GGA-PBEsol predicts that BaAl₂Ge₂O₈ (P3̄) (remark: without LO-TO splitting) has a top zone-centre optical mode of 1052 cm⁻¹.
HSE gives CdZn3SSe3 (P3m1) (remark: without LO-TO splitting) a top zone-centre optical mode of 313 cm⁻¹.
SevenNet-l3i5 (machine-learned potential) gives RuSi (Pnma) (on the lattice of PtSi) (remark: without LO-TO splitting) a top zone-centre optical mode of 325 cm⁻¹.
GGA-PBEsol gives SrAl₂C₂ (P3̄m1) (remark: without LO-TO splitting) a top zone-centre optical mode of 558 cm⁻¹.